Formula	Symmetry	Case	Theory	Remark	Result	lab value
bimolecular gas-phase exchange Rh(CH2CHCH2)(CO)2 + SiH2Cl2 → RhCl(CO)2 + SiH2ClCH2CHCH2	-	-	PW6B95-D3(BJ)//ωB97X-D3(BJ)	not checked against measurements	298 K enthalpy of the transition structure for elementary step 1 of 2 on the singlet PES relative to infinitely separated reactants 82.9 kJ mol⁻¹	-
polar orthorhombic (Pca21) Hf0.5Zr0.5O2 with Sc on 12.5% of the cation sites and Ta on 12.5% of the cation sites	-	stress-free, one quasi-random Hf12Zr12Sc4Ta4O64 cell, single domain, axis 1 the long one and 3 along the polarization as counted from fluorite	DFT-r2SCAN	not checked against measurements	piezoelectric strain constant d33 -1.7 pm/V; piezoelectric strain constant d31 -5.7 pm/V; piezoelectric strain constant d32 -2.1 pm/V; piezoelectric strain constant d15 -4.9 pm/V; piezoelectric strain constant d24 7.2 pm/V; effective d33,f of a film clamped by its substrate, along c -3.73 pm/V	-
an O vacancy in amorphous In-Ga oxide (In:Ga = 1:5)	-	180-atom sample no. 6, Fermi level at the conduction band minimum, against ½O2	DFT-r2SCAN	a learned potential made the glass; not checked against measurements	E_f at the most stable site (q = 0) 2.50 eV	-
NH3 adsorbate on non-crystalline SiO2 with an areal density of 4.1 OH groups per nm²	-	molecular adsorption, coverage 0.69 nm⁻²	r2SCAN+rVV10	one small patch, and a learned potential made the glass; the surface is metastable, as it has a lower form	E_def,surf 0.19 eV; adsorbate deformation energy 0.00 eV; adsorbate-surface interaction energy E_int at the adsorbed geometry -1.09 eV; nonlocal vdW term of the adsorption energy -0.11 eV; change in zero-point vibrational energy on adsorption 0.11 eV; maximum harmonic frequency of the adsorbate 3578 cm⁻¹	-
reaction TiCl4* + Si* → TiCl3* + SiCl* on Si-terminated TiSi(210) (axes b < c < a)	-	-	harmonic transition-state theory on r2SCAN+rVV10//rev-vdW-DF2	the same calculation in rev-vdW-DF2 missed its lab check on barriers; a lower minimum lies just before the saddle	log10 of the forward rate constant in s⁻¹ at 200 °C, per site at unit coverages 2.7; log10 of the forward rate constant in s⁻¹ at 300 °C, per site at unit coverages 4.4; log10 of the forward rate constant in s⁻¹ at 400 °C, per site at unit coverages 5.6	-
interstitial H near the interface of nitrided SiO2 on 4H-SiC(11-20)	-	1.5 Å from interface 2 in a-SiO2, bonded to 1 N for q = +1 and to 1 Si for q = -1	DFT-HSE06	one site in one model; one charge is only metastable; the defect moves or rebonds away from this site; its depth differs with its charge; this method missed its lab check	trap energy ET − EV for the +1/0 transition, with EV of 4H-SiC 3.54 eV; +1/0 transition level below the CBM of 4H-SiC -0.40 eV; +1/0 trap level above the valence band edge of amorphous SiO2 6.13 eV; E_CBM(a-SiO2) − ε(+1/0) 1.34 eV	-
VSi2	P6222	(10-12) surface, outer planes as cut: Si/Si2/Si/Si at depths of 0.0/0.4/0.9/1.2 Å	rev-vdW-DF2	not checked against measurements	work function φ 5.10 eV	VSi2 (P6222): work function 3.2 eV (298 K)
pristine Ru(0001)	-	reaction [C4H9S]* + AlCl3 → Cl* + [C4H9S]AlCl2 at a full inhibitor layer of butanethiol (bound by BuSH → C4H9S* + ½ H2; 5.7 per nm²), 1.57 nm² periodic slab model	optB88-vdW//r2SCAN+rVV10	not checked against measurements	reaction energy from the separated reactants to the adsorbed products 0.96 eV	-
gaseous GeH2(NH2)2⁺	-	doublet, cation of: diaminogermane	ωB97X-D3(BJ)	-	ZPE 1.842 eV	-
step in which adsorbed CH3CN and adsorbed O react to give adsorbed CH2CN and adsorbed OH on W(110)	-	-	RPBE//rev-vdW-DF2	not checked against measurements	reaction energy E_rxn, non-interacting separate adsorbates 1.70 eV	-
gas-phase reaction Ta(NEt)I3 → Ta(NEt)I2 + I	-	-	ωB97M-V//PBE0-D3(BJ) in PySCF	-	bond dissociation enthalpy (BDE) at 298 K 309.0 kJ mol⁻¹	-
Al(CH3)2Br adsorbed on Mo(321)	-	-	RPBE//rev-vdW-DF2	the same calculation in rev-vdW-DF2 missed its lab check; some starts fell apart, so it may be short-lived	binding energy to the surface (negative if bound) -1.53 eV; formation energy relative to Al(s), HBr(g), CH4(g) and H2(g) -1.29 eV	-
a-InGaZnO4 cooled at a rate of 3 × 10¹² K/s	-	Ga atom (bonded to 5 O at 1.83 to 2.23 Å), quenched, defect-free, sample ID 7	r2SCAN with semicore states	such values missed their lab check; a learned potential made the glass	⁷¹Ga quadrupolar coupling constant C_Q -25.0 MHz	-
bare TiN(100) slab	-	reaction WCl5 → WCl4* + Cl* at a full inhibitor layer of aniline (bound by aniline → C6H6N* + ½ H2; 4.5 per nm²), less one molecule per cell,, 1.78 nm² periodic slab model	rev-vdW-DF2//r2SCAN+rVV10	not checked against measurements; from a constrained structure, not a true saddle	transition-state level, with the zero of energy at the separated reactants -2.59 eV; ΔE‡ shift of the TS level by the inhibitor (inhibited − uninhibited, best site on each) 1.67 eV	-
amorphous 3:1:2 indium-gallium-zinc oxide	-	O atom (bonded to 3 In and 1 Ga; 3.62 Å from the defect) at an O vacancy holding one H (charge +1; as H on metal; the missing O was bonded to 3 In; nearest metals In at 2.0 Å, In at 2.3 Å, In at 2.5 Å, Zn at 3.6 Å and In at 3.7 Å)	LAK on r2SCAN geometries	such values missed their lab check; a learned potential made the glass	¹⁷O quadrupolar coupling constant C_Q 2.63 MHz	-
γ-InSe	-	N replacing Se (NSe), substitutional site 3a, coordination number 3 with In ligands, mean bond length at the site 2.65 Å	DD-RSH-CAM	this method missed its lab check on levels	emission FWHM at room temperature for electron capture in charge state 0 0.30 eV	-
shorted capacitor of wurtzite Al0.67Sc0.33N (0001) on Ti-ended TiN(111) and under Al(111)	-	8 cation planes thick, ordered alloy with zigzag chains of the rarer cation, rock-salt TiN and fcc Al strained to fit the film, abrupt single-domain model, polarized toward the top interface	TASK on r2SCAN+rVV10 geometries	not checked against measurements; the bottom electrode is strained by up to 5.6%	electric field in the film perpendicular to the interfaces (positive in the polarisation direction) 3.6 MV/cm	-
step from cyclo[C(O)CCHCHCHCHCHCH]* and O* (initial state) to cyclo[C(O)CCCHCHCHCHCH]* and OH* (final state) on the Cu(111) facet	-	-	rev-vdW-DF2	-	dTS(C-H), breaking bond 1.47 angstrom; H–O distance in the transition state, forming bond 1.15 angstrom; imaginary frequency of the transition state (magnitude, rigid slab) 1184 cm⁻¹; total net Bader charge of the adsorbed species in the TS geometry -1.57 e; ZPVE correction to the forward barrier height -0.20 eV	-
the aqueous cleavage of the Ga-O bond of Ga(OH)2(H2O)-OSn(OH)3 (a cluster model of an oxide of In, Ga, Zn or Sn, such as IGZO or ITO) by oxalic acid	-	3 further explicit waters, etchant at 1 mol/L, a path on which the metal first binds the new group	PBE0-D3(BJ)/SMD//B3LYP-D4	this method missed its lab check; includes the metal's uptake of water; the metal may hold too few waters; forms with a further bridge, which can be much lower, were left out	reactant-complex free energy at 25 °C, referenced to the free reactants -68.3 kJ mol⁻¹; free energy of the Ga–O bond-forming transition state TS1 relative to the isolated reactants at 25 °C -57.5 kJ mol⁻¹; ΔG(INT1) at 25 °C relative to separated reactants (scissile bond intact, incoming non-water ligand coordinated to the metal) -72.0 kJ mol⁻¹; ΔG‡(TS2) with respect to the separated reactants for Ga–O bond formation at 25 °C -55.7 kJ mol⁻¹; relative Gibbs energy ΔG of INT2 (bond uncleaved, incoming non-water group bound to the metal, 25 °C, separated reactants as zero) -114.4 kJ mol⁻¹; Gibbs free energy of TS3 (Ga-O bond cleavage) relative to the separated reactants at 25 °C -58.8 kJ mol⁻¹	-
freestanding rutile-type TiO2 (P42/mnm) nanosheet with (100) faces and a thickness of 6 cation layers	-	2×2 lateral supercell (A = 54 Å²), top and bottom surfaces each carrying 3 H2O	r2SCAN+rVV10	not checked against measurements	relative change in interlayer spacing from the bulk value for cation layers 1 and 2 (layer 1 at the surface, mean of the two faces) -1.4 %; relative change in interlayer spacing from the bulk value for cation layers 2 and 3 (layer 1 at the surface, mean of the two faces) 1.7 %; relative change in interlayer spacing from the bulk value for cation layers 3 and 4 (layer 1 at the surface, mean of the two faces) -0.8 %	-
the gas-phase reaction HfCl3(SMe) → HfCl3 + SMe	-	-	a collision-limit estimate on PBE0-D3(BJ)	not checked against measurements	upper-limit estimate of log10(k∞ / s⁻¹) at T = 200 °C -22.1; upper-limit estimate of log10(k∞ / s⁻¹) at T = 300 °C -15.1; upper-limit estimate of log10(k∞ / s⁻¹) at T = 400 °C -10.1	-
amorphous 4:1:1 indium-gallium-zinc oxide	-	O atom (of a hydroxyl; neighbours Zn at 1.92 Å (which has 5 O), In at 2.26 Å (5 O); H at 0.974 Å; 0.97 Å from the defect) at interstitial H (charge -1; as a hydroxyl; nearest metals Zn at 2.5 Å, In at 2.8 Å, In at 2.8 Å, Ga at 3.0 Å and Ga at 3.1 Å)	DFT-r2SCAN	such values missed their lab check; a learned potential made the glass; it may ionize in a larger cell; metals trap two of the electrons, and in HSE06 such forms are almost never as stable as charge +1	¹⁷O quadrupolar coupling constant C_Q -5.95 MHz; EFG asymmetry parameter η 0.53	-
Ti	P6_3/mmc, No. 194	randomly distributed O interstitials, c = 12.0/100 per lattice site	LDA on PBEsol geometries	-	density of states at the Fermi level 0.86 states/(eV atom)	-
monoclinic HfO2	P2_1/c, No. 14	interstitial Pd atom (Pd_i)	DFT-HSE06	a lower state may be missing; a charge may not be stable; this method missed its lab check on levels	zero-phonon line (ZPL) for hole capture at q = +1 2.94 eV; Franck-Condon shift dFC for capture of a hole by a center of charge +1 1.45 eV; average phonon energy ⟨ħω⟩ for hole trapping at a defect of charge +1 57 meV; lower bound on the HR factor for hole capture at charge +1 25.5; classical hole capture barrier from the configuration coordinate diagram (initial charge +1) 0.38 eV; PL peak position for radiative hole capture by the +1 charge state 1.49 eV	-